First-principles data

crystal; symmetry; functional; largest local moment [μ_B]; J_s [T]; lowest energy among non-FM spin configurations, referenced to FM [meV per magnetic atom]
Cs2Li2NiO4; P-1; r²SCAN+rVV10; 1.96; 0.00; -16